{"compound": "SeTeTi", "space_group": "#216", "method": "r2SCAN", "ΔHf [eV/atom]": -1.02}
{"compound": "GaOCl", "space_group": "Pca21", "method": "HSE06+D3", "calculated energy gap [eV]": 4.37}
{"compound": "BaPb3Se4", "space_group": "#139", "method": "r2SCAN+rVV10", "crystallographic density Dx [g/cm³]": 7.24, "energy above the convex hull of competing phases [meV/atom]": 19, "atomization energy per atom [eV/atom]": 3.86}
{"compound": "Au2Ge2Th", "space_group": "#139", "method": "PBE", "ΔHf [eV/atom]": -0.45}
{"compound": "Bi2Li4O5", "space_group": "#63", "method": "r2SCAN", "electron effective mass [m_e]": 0.34}
{"compound": "MgTe", "space_group": "#225", "method": "r2SCAN", "electron effective mass [m_e]": 0.24}
{"compound": "CoGa5Ti4", "space_group": "#123", "method": "r2SCAN", "volume [A^3/atom]": 14.7}
{"compound": "B2Co2GdRh", "space_group": "#65", "method": "r2SCAN", "crystallographic density Dx [g/cm³]": 9.50, "atomization energy per atom [eV/atom]": 5.71, "density of states at the Fermi level [per eV per atom]": 0.288}
{"compound": "CsN2Nb", "space_group": "#122", "method": "r2SCAN", "static dielectric constant κ": 17.8}
{"compound": "MoP2Ti", "space_group": "#187", "method": "PBEsol", "total magnetic moment per atom [μ_B/atom]": 0.00}
{"compound": "Ca2NaO4Sc", "space_group": "#8", "method": "HSE06", "calculated energy gap [eV]": 5.22}
{"compound": "AgCu2S2", "space_group": "#113", "method": "a learned potential, which relaxed it where DFT didn't", "volume V from ML-potential-only geometry optimization [A^3/atom]": 16.55, "ΔEf (MLIP-only relaxation) [eV/atom]": -0.152, "MLIP E_hull (MLIP-relaxed structure) [meV/atom]": 51}
{"compound": "MoO6Sb2", "space_group": "#42", "method": "r2SCAN", "ΔHf [eV/atom]": -1.72}
{"compound": "AuScSi", "space_group": "#187", "method": "phonons alone in PBEsol, at 300 K", "electronic mean free path ℓ at T = 300 K [nm]": 36.1}
{"compound": "O2SrTl2", "space_group": "#166", "method": "r2SCAN+rVV10", "total magnetic moment per atom [μ_B/atom]": 0.00}
{"compound": "KNaP2Zn2", "space_group": "#51", "method": "HSE06", "calculated energy gap [eV]": 1.62}
{"compound": "Sr2NbN3", "space_group": "Cmc21", "method": "r2SCAN with independent particles and HSE06's gap", "IPA optical dielectric constant": 5.21, "Abbe coefficient": 15.1, "spread in the absorption edge across light polarizations [eV]": 0.13, "photovoltaic efficiency limit for an absorber thickness of 500 nm [%]": 0.7, "linear absorption coefficient at a wavelength of 589 nm [per μm]": 0.00}
{"compound": "B2KO6P", "space_group": "#33", "method": "r2SCAN+rVV10", "ΔHf [eV/atom]": -2.54}
{"compound": "AlB2-type B2Y", "method": "r2SCAN+rVV10", "width of the transparency window above the lowest plasmon [eV]": 0.00, "width of the hyperbolic energy window [eV]": 0.00, "chroma C*": 6, "lightness in CIE L*a*b* colour space": 65, "a*": 0.00, "b* (yellowness/blueness)": 6}
{"compound": "Bi2SnSe4", "space_group": "P3m1", "method": "r2SCAN+rVV10", "crystallographic density Dx [g/cm³]": 6.87, "energy above the convex hull of competing phases [meV/atom]": 35, "atomization energy per atom [eV/atom]": 3.18}
{"compound": "CaHgLi", "space_group": "#62", "method": "r2SCAN", "middle principal plasma frequency normalised by the highest": 0.91}
{"compound": "BrCs2N9Rb2", "space_group": "#201", "method": "r2SCAN", "total magnetic moment per atom [μ_B/atom]": 0.00}
{"compound": "MoReTi", "space_group": "#164", "method": "r2SCAN", "fraction of incident solar radiation absorbed by a flat surface [%]": 36, "Q_LSP (−ε′/ε″) at 633 nm": 0.00, "optical reflectivity at a wavelength of 633 nm [%]": 56, "T_vis (daylight, 10 nm thick film) [%]": 17, "difference in %R between polarizations (λ = 633 nm) [points]": 4, "⟨ε2^inter⟩ (λ = 800–2500 nm)": 43.1}
{"compound": "Br2IRb", "space_group": "#62", "method": "r2SCAN+rVV10", "pressure derivative of the average refractive index (dn/dP) [10⁻³ per GPa]": 83.77, "maximum stress-optic constant C [per TPa]": 77.2, "max. AOFM for longitudinal acoustic waves [10⁻¹⁵ s³/kg]": 311.7, "maximum n⁷p²/(ρv) for Brillouin scattering [10⁻⁹ m² s/kg]": 3240.3}